Sc3Ru2Ni (P4/mmm), (110) surface, 4.5 Å film by HSE06 hybrid DFT => theoretical band-gap energy 0.00 eV
rock salt YSe, neutral interstitial Y (Y_i), 32-atom simulation cell, Se-rich chemical potentials by DFT (PBEsol) => formation energy E_f 9.41 eV
orthorhombic Na2FeSe2 (Ibam), neutral Se vacancy (V_Se), vs. pure elements, 30 atoms/cell by r2SCAN meta-GGA (remark: not the ground state) => formation energy E_f 3.63 eV
tetragonal Rb (I4/mmm) by DFT (PBEsol) => density of electronic states g(E) within roughly 0.2 eV on either side of the Fermi level 0.892 states/eV per atom, average vF 7.307 10⁵ m/s
rhombohedral MgTi2Pd4Zn (R-3m), neutral Ti vacancy (V_Ti), supercell size: 32 atoms by r2SCAN meta-GGA => density of electronic states g(E) within roughly 0.4 eV on either side of the Fermi level 0.762 states/eV per atom
orthorhombic IrSi, (010) surface, 4.9 Å thin film by r2SCAN meta-GGA => density of electronic states g(E) within roughly 0.2 eV on either side of the Fermi level 0.379 states/eV per atom
TiPdTe4 (P-3m1), Pb substituting for Ti, 1 in 4 by SCAN+rVV10 => density of electronic states g(E) within roughly 0.4 eV on either side of the Fermi level 0.410 states/eV per atom
hexagonal SrRuGe3 (P63/mmc) by PBEsol+DMFT => largest persistent d-electron local moment in the paramagnet 0.052 μ_B, largest instantaneous d-shell magnetic moment 1.418 μ_B, m*/m_band 1.065
orthorhombic Ag2Rh2Pt5 (Imm2) by HSE06 hybrid DFT => volume per atom 15.3 Å³ per atom
cubic ZrNbW4 (F-43m), neutral Nb on the W site (Nb_W), vs. pure elements, 24 atoms/cell by HSE06 hybrid DFT (remark: doubtful: it includes the strain energy of another functional's geometry) => formation energy E_f -0.03 eV
Sc3MoN4 (P2/c) by HSE06 hybrid DFT => density of electronic states g(E) within roughly 0.4 eV on either side of the Fermi level 0.123 states/eV per atom
CoCu3Al4 (P4/mmm) by MACE-MPA-0 (machine-learned potential) => minimum optical phonon frequency ω_min at the Γ point (imaginary modes negative) 88.96 cm⁻¹
monoclinic Cs3Ag2I (C2/c) by r²SCAN+D3(BJ) (remark: doubtful: it includes the strain energy of another functional's geometry) => enthalpy of formation -0.49 eV per atom
tetragonal FeIrO4 (I41md), Co incorporated on the Fe sublattice (Co_Fe), on 1 of 4 sublattice sites by r2SCAN meta-GGA => cell parameter a 6.210 angstrom, length of lattice vector c 6.017 angstrom, mean dopant-site bond length (CN = 6) 1.899 angstrom, relative change in volume per atom -0.261 %
InSiS3, sheet by GLLB-SC => hole effective mass mh* harmonically averaged over directions 3.705 m_e
tetragonal Cs2CaF4 (I4/mmm), (001) surface, 14.7 Å thin film by DFT-LDA (remark: doubtful: it includes the strain energy of another functional's geometry) => surface formation energy 0.24 J m⁻²